DFT results

At the DFT-r2SCAN level, BaIrSn2Ge [I4mm] shows an average Bader charge of Ba of 1.25 e, an average Bader charge of Ir of -1.32 e, an average Bader charge of Sn of 0.21 e and an average Bader charge of Ge of -0.35 e.
At the DFT-HSE06 level, C₇H₇ClCuNO₂ [No. 14] shows a theoretical minimum direct band gap of 2.58 eV and a bandgap calculated with spin–orbit coupling (SOC) of 2.55 eV.
According to DFT-r2SCAN, Sc4Co2In5 [P2/m] has an elastic modulus c11 of 136 GPa, an elastic modulus c12 of 49.9 GPa, an elastic modulus c13 of 48.8 GPa, an elastic modulus c22 of 118 GPa, an elastic modulus c23 of 45.7 GPa and an elastic modulus c33 of 147 GPa.
According to DFT-r2SCAN, YPd₆Sb [No. 123] has a G-modulus of 42.1 GPa, a Young's modulus (Y) of 115 GPa, a negative ratio of transverse to axial strain of 0.37, a ρ of 10.6 g/cc, a bulk modulus B of 149 GPa and an A^U of 2.2.
At the DFT-r2SCAN level, Y₅ScSe₆ [No. 12] shows a mean atomic volume of 23.3 Å³ per atom.
According to DFT-r2SCAN, Sr₂LaAu₂ [No. 127] has an average imaginary part of the interband relative permittivity (800–2500 nm) of 37.
According to DFT-r2SCAN, ScCo5 [F-43m] has a magnetisation μ0M of 1.22 T and a spin polarisation at the Fermi level of -74 %.
According to DFT-r2SCAN, La₆RhIr₂Pt [No. 146] has a 5d-projected electron count per Ir site in the occupied bands of 8.0, an occupied Ir 5d band center relative to the Fermi level of -2.70 eV, a 5d-projected electron count per Pt site in the occupied bands of 8.9 and an occupied Pt 5d band center relative to the Fermi level of -3.78 eV.
According to DFT-r2SCAN, La₃ONSe₂ [No. 12] has a 2p-projected electron count per N site in the occupied bands of 3.9, a DOS-weighted average of E − E_VBM over occupied N 2p states of -0.82 eV, a 4p-projected electron count per Se site in the occupied bands of 4.7 and a DOS-weighted average of E − E_VBM over occupied Se 4p states of -1.51 eV.
According to r²SCAN+U, CoSO4 [Pnma] has a magnitude of CQ(S) of 1.66 MHz and a highest ν_NQR(S) of 0.913 MHz.
According to DFT-r2SCAN, La₂IrPt₃Si₄ [No. 115] (remark: metallic, and in good metals electrons carry most of the heat) has a B/G ratio of 2.73, a compressional wave velocity of 4.64 km s⁻¹, a shear wave velocity of 2.30 km s⁻¹, a mean acoustic wave velocity of 2.58 km s⁻¹, a θD of 293 K and a theoretical minimum κL of 0.75 W/(m·K).
At the DFT-r2SCAN level, Ca₂Pd₆GeB [No. 166] shows an unscreened free-electron (Drude) plasma energy of 3.84 eV, a smallest principal value of unscreened ħω_p of 3.29 eV, a lowest plasmon frequency of 8.72 eV, a solar absorptance at zero transmittance of 42 %, a visible transmittance T_vis at a film thickness of 10 nm of 27 % and a hyperbolic bandwidth of 0.00 eV.